According to rev-vdW-DF2//r2SCAN+rVV10, As(OEt)3 adsorbed on α-cristobalite SiO2(101) with 4.9 single silanols per nm² (coverage 0.61 per nm², intact) (remark: the same calculation in r2SCAN+rVV10 missed its lab check) has an adsorption energy (negative if bound) of -1.06 eV.